First-principles data

1. Ca2PtAu (Amm2), +1.2% uniaxial strain along [100]: DFT (r2SCAN) density of states within about 0.2 eV of the Fermi energy 0.334 states/eV per atom, ⟨v_F⟩ 7.079 10⁵ m/s, E(ε) − E(0) 0.526 meV per atom, stress along the uniaxial loading direction (positive for tension) 0.654 GPa
2. RbTl3I4 (Cmmm, orthorhombic): vdW-DF3-opt1 atomic volume 43 Å3/atom